Calculated properties

formula	symmetry	case	theory	remark	result
bare TiN(100)	-	reaction [C6H6N]* + Mo(NMe2)4 → NMe2* + [C6H6N]Mo(NMe2)3 (Mo(NMe2)4 = tetrakis(dimethylamido)molybdenum) at a full inhibitor layer of aniline (bound by aniline → C6H6N* + ½ H2; 4.5 per nm²), 1.78 nm² cell, gas at 10 Pa	transition-state theory on optB88-vdW//r2SCAN+rVV10	not checked against measurements; from a constrained structure, not a true saddle; with estimated vibrations	log10 of the reactive sticking coefficient at 250 °C -46.4
Si	Fd$\bar{3}$m	B substituting for Si at an intrinsic stacking fault (ISF) on (111), charge state -1, relative to its bulk site	r2SCAN (VASP)	not checked against measurements; may be wrong, to judge by measurements	site energy at 0.4 Å from the fault center (hexagonal stacking) 0.061 eV; site energy at 2.8 Å from the fault center (hexagonal stacking) 0.054 eV; site energy at 3.6 Å from the fault center (cubic stacking) 0.010 eV; site energy at 5.9 Å from the fault center (cubic stacking) 0.002 eV; site energy at 9.8 Å from the fault center (cubic stacking) 0.000 eV
Si substituting for Al at the Σ5 (310)[001] symmetric tilt grain boundary in L12 Al3Sc	-	one solute atom per 1.06 nm²	PBEsol	not checked against measurements	change in ideal work of separation per segregant atom, Rice-Wang thermodynamic model, segregant remaining at its as-fractured site (negative if embrittling) -0.20 eV
amorphous ternary oxide containing gallium and zinc in a mole ratio of 5 to 1	-	O atom (bonded to 2 Ga and 1 Zn; 3.64 Å from the defect) at an O vacancy (charge +2; the missing O was bonded to 3 Ga and 1 Zn; nearest metals Ga at 1.9 Å, Zn at 2.4 Å, Ga at 2.4 Å, Ga at 2.5 Å and Ga at 3.2 Å)	LAK on r2SCAN geometries	such values missed their lab check; a learned potential made the glass	C_Q(¹⁷O) 3.46 MHz
gaseous nBu	-	name: butyl radical	ωB97X-D3(BJ)	-	shortest carbon–carbon bond length 1.491 Å; bond length r$_{max}$(C–C) 1.531 Å; shortest C–H bond length 1.094 Å; longest C-H bond 1.112 Å
bare (110) face of tungsten	-	reaction [C2H5O]* + Mo(NtBu)2(NMe2)2 → NMe2* + [C2H5O]Mo(NtBu)2(NMe2) (Mo(NtBu)2(NMe2)2 = bis(tert-butylimido)bis(dimethylamido)molybdenum) at a full inhibitor layer of ethanol (bound by EtOH → C2H5O* + ½ H2; 6.7 per nm²), less one molecule per cell,, surface cell area 1.48 nm², p = 10 Pa	transition-state theory on optB88-vdW//r2SCAN+rVV10	not checked against measurements; a higher saddle may lie on the way; an inhibitor lifts off the surface, over an unknown barrier; an unconfirmed saddle; the reference layer relaxed to a lower form; the separated products may be too high; with estimated vibrations	log10 of the net rate per site in s⁻¹ at 150 °C, for this reaction in the absence of competing ones -33.1; log10 of the net rate per site in s⁻¹ at 250 °C, for this reaction in the absence of competing ones -28.0; log10 of the net rate per site in s⁻¹ at 350 °C, for this reaction in the absence of competing ones -24.6
Al2O3 on As-terminated In0.5Ga0.5As(001)	-	Ga atom (bonded to 4 As at 2.49 to 2.83 Å; 2.5 Å from the defect's centre; 2.5 Å into the In0.5Ga0.5As from the interface) at an As dangling bond (backed by one As, one Ga and one In) (charge -1; 1.0 Å into the In0.5Ga0.5As from the interface) in a stack	r2SCAN ΔSCF on HSE06 geometries	atoms' shifts narrowly missed their lab check; one small model of the interface; the alloy is an ordered stand-in	Ga 2p core-level shift relative to the same atom in the defect-free structure -0.44 eV
4H-SiC	-	Al atom occupying a Si lattice site, Si_h site, net magnetic moment 1 μB when the charge is 0 and 0 μB when it is -1	HSE06	such values missed their lab check	emission linewidth at 0 K for electron capture by the 0 charge state 0.36 eV
NiCl$_{2}$(10$\bar{1}$4) facet	-	reaction Ni* + 2 Cl* + DME(g) → Ni vacancy + NiCl2(DME)(g) (DME = 1,2-dimethoxyethane) at a top Ni atom (originally bonded to 5 Cl), 1.44 nm² surface cell	ωB97M-V//r2SCAN+rVV10	not checked against measurements	total reaction energy per atom removed 1.94 eV
bare (0001) face of ruthenium	-	reaction MoCl5 → MoCl4* + Cl* at a full inhibitor layer of aniline (bound by aniline → C6H6N* + ½ H2; 1.9 per nm²), less one molecule per cell,, 1.57 nm² supercell	rev-vdW-DF2//r2SCAN+rVV10	not checked against measurements; its electronic state is in doubt; other bonds change too	adsorbed-product state energy with respect to the isolated reactants -5.94 eV
reaction Co(acac)3* + H* → Co(acac)2* + Hacac* on Co/Si-terminated CoSi(100)	-	Hacac: acetylacetone (enol), acac: acetylacetonate	r2SCAN+rVV10//rev-vdW-DF2	the same calculation in rev-vdW-DF2 missed its lab check; the energy of spin polarization is rev-vdW-DF2's; the saddle is only one stage's, and another may be higher; DFT didn't follow the whole path; the slab's lower magnetic state isn't used	energy barrier measured from the isolated adsorbed reactants 1.09 eV
adsorbed Cl atom on Si-terminated t-MoSi$_{2}$(112)	-	-	optB88-vdW//rev-vdW-DF2	the same calculation in rev-vdW-DF2 missed its lab check on binding energies	G$_{ads}$ (harmonic), 10 Pa, 200 °C -2.79 eV; G$_{ads}$ (harmonic), 10 Pa, 300 °C -2.59 eV; G$_{ads}$ (harmonic), 10 Pa, 400 °C -2.39 eV